Computed values

formula	space group	method	result	observed
Cs5P5Se12	No. 81	optB88-vdW	formation energy per atom -0.64 eV per atom	-
half-Heusler HfCoSb	F-43m	RPBE	isotropic shear modulus 78.6 GPa; tensile modulus (isotropic) 197 GPa; polycrystalline Poisson's ratio ν 0.252; elastic constant C11 257 GPa; elastic constant C12 69.8 GPa; elastic constant C13 69.8 GPa	Young's modulus 192 GPa (half-Heusler, polycrystal, PEM)
hauerite (manganese disulfide)	No. 205	RPBE	isotropic shear modulus 31.8 GPa; tensile modulus (isotropic) 78.5 GPa; polycrystalline Poisson's ratio ν 0.233; elastic constant C11 90.1 GPa; elastic constant C12 28.5 GPa; elastic constant C13 28.5 GPa	-
cubic magnesium germanide	-	optB88-vdW	a-axis length 6.388 Å	a = 6.38 Å (antifluorite, 298 K)